Simulation summary

hybrid DFT (HSE06) gives CsZnAcF6 in Imma a calculated energy band gap of 7.0 eV.

DFT (r2SCAN) gives LaMgPt in Pnma an E_form of -1.0 eV/atom.